1. polar orthorhombic HfO2 (space group Pca2_1, orthorhombic), La_Hf defect, total magnetic moment 2 μB for q = +1 and 1 μB for q = 0, metastable configuration at q = 0: hybrid DFT (HSE06) (remark: the same atoms are lower as another defect; from an extrapolated curve; such values missed their lab check) E_rel (q = +1, from the q = 0 geometry) 1.05 eV, Huang–Rhys factor in charge state +1, starting from the geometry of charge state 0 30
2. 3C-SiC (space group F-43m, cubic), Zn_Si defect, spin magnetic moments of 1 and 0 μB in charge states -1 and -2, respectively: hybrid DFT (HSE06) (remark: such values missed their lab check) E_rel (q = -1, from the q = -2 geometry) 0.34 eV, Huang–Rhys factor in charge state -1, starting from the geometry of charge state -2 6.4, ħΩ (charge -1, -1/-2 configuration coordinate) 46 meV, E_rel (q = -2, from the q = -1 geometry) 0.41 eV, Huang–Rhys factor in charge state -2, starting from the geometry of charge state -1 6.8, ħΩ (charge -2, -1/-2 configuration coordinate) 53 meV